Calculated properties

amorphous Ga-Zn oxide (Ga:Zn = 1:1), O atom (bonded to 2 Ga and 1 Zn; 3.02 Å from the defect) (the lower in coupling of 2 such) at an O vacancy holding two H (charge 0; as two H on metals; the missing O was bonded to 2 Ga and 1 Zn; nearest metals Ga at 1.8 Å, Ga at 2.1 Å, Zn at 2.1 Å, Ga at 3.5 Å and Zn at 3.7 Å) | DFT-r2SCAN (remark: such values missed their lab check; a learned potential made the glass) | ¹⁷O quadrupolar coupling constant C_Q 4.48 MHz | asymmetry η_Q of the quadrupole coupling tensor 0.81
indium gallium oxide (amorphous, 1 In per 2 Ga), O atom (of a hydroxyl; neighbours Ga at 1.98 Å (which has 5 O), In at 2.16 Å (6 O), In at 2.51 Å (7 O); H at 1.002 Å; 1.0 Å from the defect) at interstitial H (charge +1; as a hydroxyl; nearest metals Ga at 2.3 Å, Ga at 2.4 Å, In at 2.5 Å, Ga at 3.0 Å and In at 3.0 Å) | LAK on r²SCAN geometries (remark: such values missed their lab check; a learned potential made the glass; the sign means little, as η is near 1) | ¹⁷O quadrupolar coupling constant C_Q -4.32 MHz | asymmetry η_Q of the quadrupole coupling tensor 0.94
indium gallium oxide (amorphous, 2 In per 1 Ga), O atom (bonded to 2 In and 1 Ga; to 3 In and 1 Ga without the defect; 3.81 Å from the defect) at interstitial H (charge +1; as a hydroxyl; nearest metals Ga at 2.3 Å, In at 2.4 Å, Ga at 2.6 Å, In at 3.0 Å and In at 3.4 Å) | LAK on r²SCAN geometries (remark: such values missed their lab check; a learned potential made the glass) | ¹⁷O quadrupolar coupling constant C_Q 3.40 MHz
amorphous In-Ga-Zn oxide (In:Ga:Zn = 3:2:1), O atom (bonded to 1 In and 2 Ga; 3.15 Å from the defect) at an O vacancy holding one H (charge -1; as H on metal; the missing O was bonded to 2 In, 1 Ga and 1 Zn; nearest metals Ga at 1.9 Å, Zn at 2.1 Å, In at 2.2 Å, In at 2.4 Å and In at 3.6 Å) | DFT-r2SCAN (remark: such values missed their lab check; a learned potential made the glass; it may ionize in a larger cell; metals trap two of the electrons, and in HSE06 such forms are almost never as stable as charge +1; the sign means little, as η is near 1) | ¹⁷O quadrupolar coupling constant C_Q 4.27 MHz | asymmetry η_Q of the quadrupole coupling tensor 0.95
gallium zinc oxide (amorphous, 1 Ga per 5 Zn), O atom (bonded to 1 Ga and 2 Zn; 3.60 Å from the defect) at an O vacancy holding two H (charge +2; as one H on metal and a hydroxyl; the missing O was bonded to 1 Ga and 3 Zn; nearest metals Ga at 1.7 Å, Zn at 2.1 Å, Zn at 2.1 Å, Zn at 2.3 Å and Zn at 3.4 Å) | HSE06 on r²SCAN geometries (remark: such values missed their lab check; a learned potential made the glass) | ¹⁷O quadrupolar coupling constant C_Q 5.16 MHz
indium zinc oxide (amorphous, 5 In per 1 Zn), O atom (bonded to 3 In and 1 Zn at 2.05 to 2.28 Å), defect-free, quenched sample 6 | LAK on r²SCAN geometries (remark: such values missed their lab check; a learned potential made the glass) | ¹⁷O quadrupolar coupling constant C_Q 2.37 MHz
amorphous indium gallium zinc oxide with an atomic ratio of In:Ga:Zn = 5:1:6, O atom (bonded to 2 In and 2 Zn; 2.38 Å from the defect) at interstitial H (charge -1; as H on metal; nearest metals Zn at 1.6 Å, Zn at 1.9 Å, In at 2.0 Å, Zn at 2.2 Å and In at 3.4 Å) | LAK on r²SCAN geometries (remark: such values missed their lab check; a learned potential made the glass; usually not the lowest form at this charge) | ¹⁷O quadrupolar coupling constant C_Q -2.63 MHz
InGaZnO4 (amorphous, low density, 5.24 g/cm³), O atom (bonded to 1 In and 2 Ga; 2.88 Å from the defect) at an O vacancy with one H 2.3 Å away (charge +1; as H on metal; the missing O was bonded to 1 In, 1 Ga and 1 Zn; the metals nearest to the vacant site are In at 2.1 Å, Zn at 2.4 Å, Ga at 3.3 Å, In at 3.5 Å and Zn at 3.7 Å) | HSE06 on r²SCAN geometries (remark: such values missed their lab check; a learned potential made the glass; includes a lasting rearrangement of the glass) | ¹⁷O quadrupolar coupling constant C_Q 5.33 MHz
amorphous indium gallium zinc oxide with an atomic ratio of In:Ga:Zn = 1:2:1, O atom (bonded to 2 Ga and 2 Zn at 1.89 to 2.18 Å), defect-free, quenched sample 8 | r²SCAN with semicore states (remark: such values missed their lab check; a learned potential made the glass) | ¹⁷O quadrupolar coupling constant C_Q 2.82 MHz
amorphous indium gallium zinc oxide with an atomic ratio of In:Ga:Zn = 2:1:2, O atom (bonded to 2 In and 1 Ga; 3.39 Å from the defect) at an O vacancy holding two H (charge +2; as one H on metal and a hydroxyl; the missing O was bonded to 1 In, 1 Ga and 1 Zn; nearest metals Ga at 1.7 Å, In at 2.3 Å, Zn at 2.4 Å, In at 3.3 Å and Zn at 3.4 Å) | HSE06 on r²SCAN geometries (remark: such values missed their lab check; a learned potential made the glass) | ¹⁷O quadrupolar coupling constant C_Q 4.96 MHz
amorphous indium gallium zinc oxide with an atomic ratio of In:Ga:Zn = 1:4:1, O atom (bonded to 2 Ga and 1 Zn; to 3 Ga and 1 Zn without the defect; 2.70 Å from the defect) at an O vacancy (charge +2; the missing O was bonded to 2 Ga and 1 Zn; nearest metals Zn at 2.0 Å, Ga at 2.4 Å, Ga at 3.0 Å, Zn at 3.5 Å and In at 3.6 Å) | DFT-r2SCAN (remark: such values missed their lab check; a learned potential made the glass) | ¹⁷O quadrupolar coupling constant C_Q 4.81 MHz | asymmetry η_Q of the quadrupole coupling tensor 0.59
amorphous In-Ga-Zn oxide (In:Ga:Zn = 1:3:6), O atom (neighbours Zn at 1.93 Å (which has 4 O), Zn at 2.03 Å (3 O), Zn at 2.03 Å (4 O), Zn at 2.08 Å (5 O); 3.26 Å from the defect) at an O vacancy holding one H (charge -1; as H on metal; the missing O was bonded to 1 In, 1 Ga and 2 Zn; nearest metals Zn at 1.6 Å, Zn at 1.8 Å, Ga at 2.2 Å, In at 2.3 Å and Zn at 2.6 Å) | DFT-r2SCAN (remark: such values missed their lab check; a learned potential made the glass; it may ionize in a larger cell; metals trap two of the electrons, and in HSE06 such forms are almost never as stable as charge +1) | ¹⁷O quadrupolar coupling constant C_Q 3.21 MHz | asymmetry η_Q of the quadrupole coupling tensor 0.54
amorphous indium gallium zinc oxide with an atomic ratio of In:Ga:Zn = 3:1:1, O atom (bonded to 3 In and 1 Zn; 3.84 Å from the defect) at an O vacancy holding one H (charge +1; as H on metal; the missing O was bonded to 2 In and 2 Zn; nearest metals Zn at 1.9 Å, Zn at 1.9 Å, In at 2.1 Å, In at 2.5 Å and Zn at 3.7 Å) | LAK on r²SCAN geometries (remark: such values missed their lab check; a learned potential made the glass) | ¹⁷O quadrupolar coupling constant C_Q -1.37 MHz
non-crystalline Ga2O3, O atom (neighbours Ga at 1.83 Å (which has 4 O), Ga at 1.88 Å (4 O), Ga at 2.02 Å (4 O); H at 2.23 Å; 2.1 Å from the defect) at an O vacancy holding one H (charge +1; as H on metal; the missing O was bonded to 3 Ga; nearest metals Ga at 1.7 Å, Ga at 1.9 Å, Ga at 2.3 Å, Ga at 3.0 Å and Ga at 3.7 Å) | DFT-r2SCAN (remark: such values missed their lab check; a learned potential made the glass) | ¹⁷O quadrupolar coupling constant C_Q 5.14 MHz | asymmetry η_Q of the quadrupole coupling tensor 0.37
amorphous In-Ga-Zn oxide (In:Ga:Zn = 2:1:3), O atom (bonded to 2 In and 2 Zn; 3.80 Å from the defect) at an O vacancy (charge +2; the missing O was bonded to 3 In and 1 Zn; nearest metals In at 2.1 Å, In at 2.4 Å, In at 2.7 Å, Zn at 2.8 Å and Zn at 3.4 Å) | DFT-r2SCAN (remark: such values missed their lab check; a learned potential made the glass; includes a lasting rearrangement of the glass) | ¹⁷O quadrupolar coupling constant C_Q -2.68 MHz | asymmetry η_Q of the quadrupole coupling tensor 0.68
gallium zinc oxide (amorphous, 2 Ga per 1 Zn), O atom (bonded to 2 Ga and 2 Zn at 1.88 to 2.13 Å) (the lower in coupling of 2 such), defect-free, quenched sample 3 | LAK on r²SCAN geometries (remark: such values missed their lab check; a learned potential made the glass) | ¹⁷O quadrupolar coupling constant C_Q -2.49 MHz
indium zinc oxide (amorphous, 1 In per 1 Zn), O atom (bonded to 1 In and 3 Zn; 3.59 Å from the defect) at interstitial H (charge +1; as a hydroxyl; nearest metals Zn at 2.5 Å, Zn at 2.5 Å, In at 2.7 Å, In at 3.0 Å and In at 3.0 Å) | HSE06 on r²SCAN geometries (remark: such values missed their lab check; a learned potential made the glass) | ¹⁷O quadrupolar coupling constant C_Q 2.36 MHz
indium gallium oxide (amorphous, 1 In per 1 Ga), O atom (bonded to 1 In and 2 Ga; 3.12 Å from the defect) at an O vacancy with one H 2.4 Å away (charge -1; as H on metal; the missing O was bonded to 1 In and 2 Ga; the metals nearest to the vacant site are Ga at 1.3 Å, In at 1.9 Å, Ga at 2.2 Å, Ga at 3.6 Å and In at 3.6 Å) | DFT-r2SCAN (remark: such values missed their lab check; a learned potential made the glass; metals trap two of the electrons, and in HSE06 such forms are almost never as stable as charge +1) | ¹⁷O quadrupolar coupling constant C_Q 5.30 MHz | asymmetry η_Q of the quadrupole coupling tensor 0.45
amorphous indium gallium zinc oxide with an atomic ratio of In:Ga:Zn = 3:1:2, O atom (bonded to 2 In and 1 Ga; to 3 In and 1 Ga without the defect; 1.62 Å from the defect) at interstitial H (charge +1; as a hydroxyl; nearest metals In at 2.5 Å, Ga at 2.5 Å, In at 2.6 Å, In at 2.7 Å and Zn at 2.8 Å) | HSE06 on r²SCAN geometries (remark: such values missed their lab check; a learned potential made the glass) | ¹⁷O quadrupolar coupling constant C_Q 2.84 MHz
indium gallium oxide (amorphous, 1 In per 5 Ga), O atom (bonded to 1 In and 2 Ga; 3.06 Å from the defect) at an O vacancy holding two H (charge +2; as one H on metal and a hydroxyl; the missing O was bonded to 3 Ga; nearest metals Ga at 1.8 Å, Ga at 2.1 Å, Ga at 2.1 Å, Ga at 3.1 Å and Ga at 3.6 Å) | LAK on r²SCAN geometries (remark: such values missed their lab check; a learned potential made the glass) | ¹⁷O quadrupolar coupling constant C_Q 5.10 MHz
indium gallium oxide (amorphous, 3 In per 1 Ga), O atom (bonded to 4 In; 3.90 Å from the defect) at interstitial H (charge -1; as a hydroxyl; nearest metals In at 2.5 Å, In at 2.5 Å, In at 2.6 Å, In at 2.8 Å and In at 3.2 Å) | HSE06 on r²SCAN geometries (remark: such values missed their lab check; a learned potential made the glass; metals trap two of the electrons, and in HSE06 such forms are almost never as stable as charge +1; includes a lasting rearrangement of the glass) | ¹⁷O quadrupolar coupling constant C_Q 2.20 MHz
amorphous indium gallium zinc oxide with an atomic ratio of In:Ga:Zn = 2:1:1, O atom (bonded to 1 In, 1 Ga and 1 Zn; 3.74 Å from the defect) at an O vacancy holding one H (charge -1; as H on metal; the missing O was bonded to 1 In, 1 Ga and 1 Zn; nearest metals Ga at 1.5 Å, In at 1.8 Å, Zn at 2.1 Å, In at 3.6 Å and In at 3.6 Å) | LAK on r²SCAN geometries (remark: such values missed their lab check; a learned potential made the glass; it may ionize in a larger cell; metals trap two of the electrons, and in HSE06 such forms are almost never as stable as charge +1) | ¹⁷O quadrupolar coupling constant C_Q 3.92 MHz
gallium zinc oxide (amorphous, 1 Ga per 2 Zn), O atom (bonded to 2 Ga and 2 Zn; 3.34 Å from the defect) at an O vacancy holding two H (charge 0; as two H on metals; the missing O was bonded to 4 Zn; nearest metals Zn at 1.6 Å, Zn at 1.8 Å, Zn at 2.3 Å, Zn at 2.6 Å and Zn at 3.4 Å) | LAK on r²SCAN geometries (remark: such values missed their lab check; a learned potential made the glass) | ¹⁷O quadrupolar coupling constant C_Q -3.29 MHz
amorphous In-Ga-Zn oxide (In:Ga:Zn = 10:1:1), O atom (bonded to 3 In and 1 Ga at 1.86 to 2.28 Å), defect-free, quenched sample 7 | r²SCAN with semicore states (remark: such values missed their lab check; a learned potential made the glass) | ¹⁷O quadrupolar coupling constant C_Q -2.31 MHz